DFT results

nickel dioxide (NiO2) in Fd-3m, no. 227 was studied in the RPA on the rivals' mixture (on r2SCAN's orbitals), where its ΔE_RPA relative to the competing phase mixture equals 59 meV/atom.
Within the RPA on the rivals' mixture (on r2SCAN's orbitals), CoBO3 in R-3c, no. 167 is found to have a ΔE_RPA relative to the competing phase mixture of 40 meV/atom.
Within the RPA on the rivals' mixture (on r2SCAN's orbitals), alpha-krypton difluoride is found to have a ΔE_RPA relative to the competing phase mixture of 90 meV/atom.
Within the RPA on the rivals' mixture (on r2SCAN's orbitals), Zr2O3 in P-4m2 is found to have a ΔE_RPA relative to the competing phase mixture of 24 meV/atom.
ordered MgSe0.5S0.5 in P-4m2, no. 115 was studied in the RPA on the rivals' mixture (on r2SCAN's orbitals), where its ΔE_RPA relative to the competing phase mixture equals 33 meV/atom.
GaAlP2 in Cm was studied in the RPA on the rivals' mixture (on r2SCAN's orbitals), where its ΔE_RPA relative to the competing phase mixture equals 179 meV/atom.
Ba3Al2Si3 in P-62m, no. 189 was studied in the RPA on the rivals' mixture (on r2SCAN's orbitals), where its ΔE_RPA relative to the competing phase mixture equals 82 meV/atom.
Within the RPA on the rivals' mixture (on r2SCAN's orbitals), TaVRe2 in Fm-3m, no. 225 is found to have a ΔE_RPA relative to the competing phase mixture of 72 meV/atom.
SnGeTeSe in R3m, no. 160 was studied in the RPA on the rivals' mixture (on r2SCAN's orbitals), where its ΔE_RPA relative to the competing phase mixture equals 56 meV/atom.
Within the RPA on the rivals' mixture (on r2SCAN's orbitals), Au5CdSi in P4/mmm, no. 123 is found to have a ΔE_RPA relative to the competing phase mixture of 36 meV/atom.